{"compound": "Pt", "space_group": "Fm-3m", "system": "free-standing (111) slab, 0.68 nm thick,, 3 atomic layers thick, top surface covered by an ordered fluorine overlayer at 7.5 atoms nm⁻²", "method": "DFT (PBEsol)", "relaxed interlayer spacing (layers 1 and 2 from the top) [Å]": 2.276, "relaxed interlayer spacing (layers 2 and 3 from the top) [Å]": 2.299}